DFT results

At the r²SCAN+rVV10 level, monoclinic TlCuAsBr6 [C2] shows an electron band mass of 5.00 m_0.